AlBP2 (P-4m2, No. 115) was studied in PBE+rVV10L (remark: doubtful: the cell and its end members may not have kept one structure), where its E_mix (ref. BP and AlP, both F-43m) equals 261.4 meV per atom.